| compound | symmetry | case | functional | remark | ²⁷Al Fermi contact coupling A_iso [MHz] | ²⁷Al dipolar hyperfine coupling b (A_∥ = a_iso + 2b) [MHz] |
|---|---|---|---|---|---|---|
| wurtzite AlN | P63mc | Ge on Al's site next to Hf on Al's site, charge +1, spin 1/2, about C1 symmetry, nucleus: Al with 4 N at 1.88 to 1.90 Å, 5.3 Å from the atom with the most spin | HSE06 | this charge is never the stable one; the isotropic part lacks core polarization | 17.3 | 0.94 |